Simulation summary

Task: estimate the WC result for tetragonal ThPSe (space group P4/nmm) (remark: doubtful: the cells may differ in a second way, such as a distortion that only some of them made, so their differences needn't come from the stated change).
Answer: DOS near EF (about ±0.4 eV) 0.298 states/eV per atom

Q: What does vdW-DF give for a sheet of WSSe (two layers, parallel, Se over S) (remark: doubtful)?
A: The conduction band minimum below the vacuum level is 5.21 eV.

Q: What does r2SCAN give for Ge2N2O (space group Cmc21)?
A: The hole effective mass mh* harmonically averaged over directions is 1.488 m_0.

Task: estimate the rev-vdW-DF2 result for tetragonal NbW2CrP2 (space group P4mm).
Answer: DOS near EF (about ±0.4 eV) 0.556 states/eV per atom

Task: estimate the r2SCAN result for monoclinic Mg6SSe5 (space group Cm).
Answer: enthalpy of formation -1.50 eV atom⁻¹

Q: What does PBEsol give for Ag2In5Sn (space group P4mm)?
A: The DOS near EF (about ±0.4 eV) is 0.382 states/eV per atom.

Q: What does r2SCAN give for monoclinic TaWGeSi3 (space group Cm)?
A: The enthalpy of formation is -0.25 eV atom⁻¹.

Task: estimate the PBEsol+D3 result for a 2D sheet of SbBiSeTe2 (bilayer, 180° twist, Te on top of Se).
Answer: bilayer binding energy 0.439 J/m^2

Task: estimate the MACE-MPA-0 (machine-learned potential) result for trigonal Cd4TeSSe2 (space group P3m1) ((1+1) SL).
Answer: modulus of rigidity (Hill average) 13.51 GPa, Young's modulus (Voigt–Reuss–Hill average) 36.37 GPa, elastic stiffness constant C11 57.61 GPa, elastic stiffness constant C12 32.53 GPa, elastic stiffness constant C13 26.38 GPa and elastic stiffness constant C33 68.37 GPa

Task: estimate the PET-MAD-S 1.6 (machine-learned potential) result for α-ThSi2-type lanthanum digermanide.
Answer: volume 23.6 Å3/atom

Task: estimate the PET-MAD-S 1.6 (machine-learned potential) result for PdCuInBi (space group P3m1).
Answer: elastic stiffness constant C44 40.01 GPa, maximum phonon frequency at Γ (simulation cell) 199.1 1/cm, Hill-averaged Poisson ratio 0.385, isotropic aggregate VP 3.349 km/s, vt (polycrystal) 1.450 km/s and Debye temperature from elastic constants 178.3 K

Task: estimate the PBE+D3(BJ) result for a 2D sheet of tungsten disulfide (parallel bilayer, S-on-W stacking) (remark: doubtful).
Answer: IP 5.29 eV